DFT results

Formula  Symmetry  Case  Method  Calculated bandgap [eV]
Zn3CdMg2Te6  P3m1, trigonal  +0.8% biaxial strain parallel to (0001)  HSE06  2.05